Be2CdGe5As2Te2 [P-4m2] by r2SCAN+rVV10 → shear elastic modulus 39 GPa, modulus of elasticity in tension 98 GPa
Fe₃IrSc₂ [R-3m] by r²SCAN → net magnetization 1.1 μ_B/atom
monoclinic terbium(III) oxide by r²SCAN → ⟨γ⟩_Wulff 1.12 J/m^2, proportion of the equilibrium particle surface occupied by the dominant facet type 27 %, flatness of the equilibrium crystal shape 1.27, elongation of the equilibrium morphology 1.02, equilibrium morphology sphericity 0.88, energy of formation of a 5 nm nanocrystal -3.716 eV per atom
Ba₂O₅Sc₂ (111) [Cmmm] by r²SCAN → surface energy 0.9 J/m^2